First-principles data

According to HSE06 on r2SCAN geometries, an O atom (bonded to 2 In and 2 Zn; 3.53 Å from the defect) at an O vacancy (charge 0; the missing O was bonded to 3 In and 1 Zn; nearest metals Zn at 1.9 Å, In at 2.1 Å, In at 2.2 Å, In at 2.7 Å and Zn at 3.3 Å) in amorphous indium zinc oxide with an atomic In:Zn ratio of 1:1 (remark: such values missed their lab check; a learned potential made the glass; the structure isn't a minimum in HSE06; it may ionize in a larger cell) has a ¹⁷O quadrupole coupling constant (C_Q) of -1.90 MHz. According to LAK on r2SCAN geometries, an O atom (bonded to 1 In, 1 Ga and 1 Zn at 1.84 to 2.20 Å) in amorphous 2:2:1 indium-gallium-zinc oxide (pristine structure from quench run 7) (remark: such values missed their lab check; a learned potential made the glass) has a ¹⁷O quadrupole coupling constant (C_Q) of -2.99 MHz. At the r²SCAN level, an O atom (bonded to 1 In and 2 Ga; 3.19 Å from the defect) at interstitial H (charge -1; as a hydroxyl; nearest metals Ga at 2.4 Å, Zn at 2.7 Å, Ga at 2.9 Å, In at 3.1 Å and In at 3.2 Å) in amorphous 1:3:2 indium-gallium-zinc oxide (remark: such values missed their lab check; a learned potential made the glass; metals trap two of the electrons, and in HSE06 such forms are almost never as stable as charge +1; includes a lasting rearrangement of the glass) shows a ¹⁷O quadrupole coupling constant (C_Q) of 2.68 MHz and an EFG asymmetry parameter η of 0.81. According to r2SCAN with semicore states, an O atom (bonded to 3 In and 1 Zn at 1.99 to 2.40 Å) in amorphous In-Ga-Zn oxide (In:Ga:Zn = 4:1:1) (defect-free, quenched sample 3) (remark: such values missed their lab check; a learned potential made the glass) has a ¹⁷O quadrupole coupling constant (C_Q) of -2.55 MHz. At the r²SCAN level, an O atom (bonded to 1 In, 1 Ga and 2 Zn; 2.89 Å from the defect) at an O vacancy (charge 0; the missing O was bonded to 2 Ga and 1 Zn; nearest metals Ga at 1.4 Å, Ga at 1.4 Å, Zn at 2.1 Å, In at 3.1 Å and Zn at 3.2 Å) in amorphous 1:1:2 indium-gallium-zinc oxide (remark: such values missed their lab check; a learned potential made the glass; the sign means little, as η is near 1) shows a ¹⁷O quadrupole coupling constant (C_Q) of 2.16 MHz and an EFG asymmetry parameter η of 0.90. At the LAK on r2SCAN geometries level, an O atom (bonded to 3 Ga; to 4 Ga without the defect; 3.31 Å from the defect) at interstitial H (charge +1; as a hydroxyl; nearest metals Ga at 2.4 Å, Ga at 2.5 Å, Ga at 2.6 Å, Ga at 2.7 Å and Ga at 3.2 Å) in Ga2O3 (amorphous) (remark: such values missed their lab check; a learned potential made the glass) shows a ¹⁷O quadrupole coupling constant (C_Q) of 3.71 MHz. According to HSE06 on r2SCAN geometries, an O atom (bonded to 2 In and 2 Zn; to 2 In and 1 Zn without the defect; 3.91 Å from the defect) at interstitial H (charge +1; as a hydroxyl; nearest metals Zn at 2.4 Å, In at 2.7 Å, In at 2.7 Å, Zn at 2.8 Å and In at 2.9 Å) in amorphous indium zinc oxide with an atomic In:Zn ratio of 2:1 (remark: such values missed their lab check; a learned potential made the glass; includes a lasting rearrangement of the glass; the sign means little, as η is near 1) has a ¹⁷O quadrupole coupling constant (C_Q) of -1.55 MHz. According to LAK on r2SCAN geometries, an O atom (bonded to 1 In and 2 Ga; 3.75 Å from the defect) at interstitial H (charge -1; as a hydroxyl; nearest metals Zn at 2.5 Å, In at 2.7 Å, Ga at 2.9 Å, In at 3.0 Å and In at 3.0 Å) in amorphous InGaZnO4 (cooled at 270 K/ps) (remark: such values missed their lab check; a learned potential made the glass; it may ionize in a larger cell; metals trap two of the electrons, and in HSE06 such forms are almost never as stable as charge +1) has a ¹⁷O quadrupole coupling constant (C_Q) of 4.46 MHz. At the LAK on r2SCAN geometries level, an O atom (bonded to 2 In and 2 Ga at 1.89 to 2.21 Å) in amorphous indium gallium oxide with an atomic In:Ga ratio of 1:1 (pristine structure from quench run 3) (remark: such values missed their lab check; a learned potential made the glass; the sign means little, as η is near 1) shows a ¹⁷O quadrupole coupling constant (C_Q) of -0.89 MHz. At the r²SCAN level, an O atom (bonded to 2 In and 1 Ga; 2.15 Å from the defect) at an O vacancy holding two H (charge +2; as one H on metal and a hydroxyl; the missing O was bonded to 1 In and 2 Ga; nearest metals In at 1.8 Å, Ga at 1.8 Å, Ga at 2.7 Å, Ga at 2.9 Å and Ga at 3.5 Å) in amorphous indium gallium oxide with an atomic In:Ga ratio of 3:1 (remark: such values missed their lab check; a learned potential made the glass) shows a ¹⁷O quadrupole coupling constant (C_Q) of 4.50 MHz and an EFG asymmetry parameter η of 0.09. According to r2SCAN with semicore states, an O atom (bonded to 3 In at 2.09 to 2.12 Å) in amorphous 2:1:1 indium-gallium-zinc oxide (pristine structure from quench run 3) (remark: such values missed their lab check; a learned potential made the glass) has a ¹⁷O quadrupole coupling constant (C_Q) of 4.53 MHz. At the LAK on r2SCAN geometries level, an O atom (bonded to 1 In, 1 Ga and 2 Zn; 3.29 Å from the defect) at an O vacancy holding one H (charge -1; as H on metal; the missing O was bonded to 2 In and 2 Zn; nearest metals In at 1.3 Å, In at 1.7 Å, In at 2.8 Å, Zn at 3.8 Å and Ga at 3.8 Å) in amorphous In-Ga-Zn oxide (In:Ga:Zn = 3:1:2) (remark: such values missed their lab check; a learned potential made the glass; metals trap two of the electrons, and in HSE06 such forms are almost never as stable as charge +1) shows a ¹⁷O quadrupole coupling constant (C_Q) of 2.50 MHz. According to LAK on r2SCAN geometries, an O atom (bonded to 1 In and 3 Zn; 3.68 Å from the defect) at an O vacancy holding one H (charge -1; as H on metal; the missing O was bonded to 1 In, 1 Ga and 2 Zn; nearest metals Ga at 1.9 Å, Zn at 2.0 Å, Zn at 2.3 Å, In at 2.9 Å and Zn at 3.5 Å) in amorphous In-Ga-Zn oxide (In:Ga:Zn = 1:3:6) (remark: such values missed their lab check; a learned potential made the glass; it may ionize in a larger cell; metals trap two of the electrons, and in HSE06 such forms are almost never as stable as charge +1) has a ¹⁷O quadrupole coupling constant (C_Q) of -2.43 MHz. According to r²SCAN, an O atom (bonded to 2 In and 2 Zn; 2.75 Å from the defect) at an O vacancy (charge +2; the missing O was bonded to 1 In and 3 Zn; nearest metals Zn at 2.0 Å, Zn at 2.3 Å, In at 2.4 Å, Zn at 2.6 Å and Zn at 3.3 Å) in amorphous 1:1:4 indium-gallium-zinc oxide (remark: such values missed their lab check; a learned potential made the glass; the sign means little, as η is near 1) has a ¹⁷O quadrupole coupling constant (C_Q) of 2.45 MHz and an EFG asymmetry parameter η of 0.91. At the LAK on r2SCAN geometries level, an O atom (bonded to 1 Ga and 2 Zn; to 1 Ga and 3 Zn without the defect; 2.64 Å from the defect) at interstitial H (charge -1; as a hydroxyl; nearest metals Ga at 2.4 Å, Zn at 2.4 Å, Zn at 2.7 Å, Zn at 3.1 Å and Zn at 3.2 Å) in amorphous gallium zinc oxide with an atomic Ga:Zn ratio of 1:1 (remark: such values missed their lab check; a learned potential made the glass; metals trap two of the electrons, and in HSE06 such forms are almost never as stable as charge +1; includes a lasting rearrangement of the glass) shows a ¹⁷O quadrupole coupling constant (C_Q) of -3.59 MHz. At the HSE06 on r2SCAN geometries level, an O atom (bonded to 2 In and 1 Ga; 2.97 Å from the defect) at interstitial H (charge -1; as H on metal; nearest metals In at 1.9 Å, In at 2.3 Å, In at 2.9 Å, Ga at 3.1 Å and Ga at 3.4 Å) in amorphous 10:1:1 indium-gallium-zinc oxide (remark: such values missed their lab check; a learned potential made the glass; usually not the lowest form at this charge) shows a ¹⁷O quadrupole coupling constant (C_Q) of 6.52 MHz.